First-principles data

MACE-MPA-0 (machine-learned potential) run on MgCu2Al3 (space group P4/mmm) (remark: doubtful: it relaxed to a cell whose proportions differ from the given one's by over 8%) finished: average volume per atom = 15.3 A^3/atom
GGA-PBEsol run on NiRuSr (space group Imma, No. 74) finished: formation energy from the elements = 0.18 eV/atom
HSE run on SnAl2PbO6 (space group Amm2, No. 38) finished: calculated band-gap energy = 2.70 eV
HSE06+BSE run on TaLi7O6 (space group R3, No. 146) finished: binding energy of the lowest zero-momentum exciton = 2.188 eV, excitation energy of the lowest-lying bright excitonic state = 4.447 eV, n(589 nm) with excitonic effects = 1.903
HSEsol+SOC run on Cs3TeO4F (space group P-43m, No. 215), +3% biaxial strain in the (111) plane, other dimensions held finished: calculated Eg^dir = 4.902 eV
GGA-PBEsol run on SrZnOTe (space group P63mc) finished: B0 = 51 GPa
PET-OMat-S (machine-learned potential) run on AlIn4N5 (space group R3m, No. 160), -1.5% uniaxial strain along [1-100] (remark: without LO-TO splitting) finished: highest optical phonon frequency at Γ = 720 1/cm
r²SCAN run on SrMgPt2Al (space group I-4m2), on the lattice of CaMgPt2Al finished: ⟨dNN⟩ = 2.690 angstrom, average distance from the Sr site to its 16 nearest neighbors = 3.371 angstrom
r²SCAN run on Zn2VNb3C2 (space group P3m1, No. 156) finished: average volume per atom = 13.9 A^3/atom
r²SCAN run on GaAl3In2P6 (space group P1, No. 1) finished: calculated band-gap energy = 1.93 eV
PET-OMAD-S (machine-learned potential) run on Cd2KNaAs2 (space group P4mm, No. 99) finished: lowest zone-centre optic mode frequency (negative when imaginary) = 71.02 1/cm
GGA-PBEsol run on Ca2N2F (space group C2/c, No. 15), on the lattice of Ba2N2F finished: lowest zone-centre optic mode frequency (negative when imaginary) = -25.19 1/cm
PET-OMAD-S (machine-learned potential) run on Pb2Cd2SeTe3 (space group R3m, No. 160) finished: formation energy from the elements = -0.28 eV/atom
GGA-PBEsol run on indium sulphide (In2S3) (space group Imm2, No. 44), -1% uniaxial strain along [100] (remark: doubtful) finished: mean clamped-ion dielectric constant = 6.556, n∞ (orientational average) = 2.560 [measured: In2S3 (β, I41/amd): electronic permittivity 6.5 (300 K, n-type); In2S3 (γ, P-3m1): refractive index 3.06 (300 K, As-doped)]
rigid-ion Morse (force field) run on SnMg4GeO8 (space group F-43m, No. 216) finished: isotropic shear modulus μ (Hill approximation) = 62.02 GPa, Young's modulus (Voigt–Reuss–Hill average) = 163.8 GPa, largest normal-mode wavenumber at the simulation cell's Brillouin-zone center = 868.0 1/cm, energy of mixing ΔE_mix (reference states: Mg2GeO4 and Mg2SnO4, both in space group Fd-3m) = 10.49 meV/atom, Poisson's ratio (Hill) = 0.321, longitudinal sound velocity vl (polycrystalline) = 7.242 km/s
r²SCAN run on Nb6InSn (space group Pm-3), -1% uniaxial strain along [001] finished: calculated band-gap energy = 0.00 eV
MACE-MPA-0 (machine-learned potential) run on AgRh2Si (space group P4/mmm) finished: lowest zone-centre optic mode frequency (negative when imaginary) = 84.75 1/cm
r²SCAN run on CdPb3Se4 (space group C2/m, No. 12), -2.25% biaxial strain in the (010) plane (remark: doubtful) finished: mean clamped-ion dielectric constant = 15.11, n∞ (orientational average) = 3.887
MS2 run on InPS3 (space group Immm) (remark: doubtful: it includes the strain energy of another functional's geometry) finished: formation energy from the elements = -0.25 eV/atom
HSE06+BSE run on HfAg2Cl6 (space group P-31m, No. 162) finished: binding energy of the lowest zero-momentum exciton = 1.361 eV, excitation energy of the lowest-lying bright excitonic state = 2.952 eV, n(589 nm) with excitonic effects = 2.020
GGA-PBEsol run on rubidium hexafluorotantalate (RbTaF6) (space group Fm-3m, No. 225), +2% uniaxial strain along [111] finished: ΔE vs. the undeformed cell = 0.132 meV/atom, uniaxial stress (tension positive) = 0.082 GPa
WC run on AcNaSbH (space group P-6m2, No. 187) finished: CBM effective mass = 0.26 m₀
SevenNet-l3i5 (machine-learned potential) run on MoPdNi2Ge2 (space group P4mm), -0.5% uniaxial strain along [001] finished: average volume per atom = 13.8 A^3/atom
MACE-MPA-0 (machine-learned potential) run on Ta2TiSi3C6 (space group P3m1) finished: lowest zone-centre optic mode frequency (negative when imaginary) = 47.15 1/cm